DFT results

Ag2PbMgSe4 (space group I-4, no. 82) by r2SCAN+rVV10 → ρ_calc 5.71 g cm⁻³, energy above the convex hull of competing phases 126 meV atom⁻¹, atomisation energy per atom 3.22 eV per atom